{"formula": "La2Cu2In", "sg": "P4/mbm", "case": "element: H", "xc": "r2SCAN", "average binding energy E_b of the hydrogen filling the structure [eV]": 0.61}
{"formula": "Li2MgGeS4", "sg": "No. 7", "xc": "HSE06", "calculated minimum direct band gap [eV]": 4.12}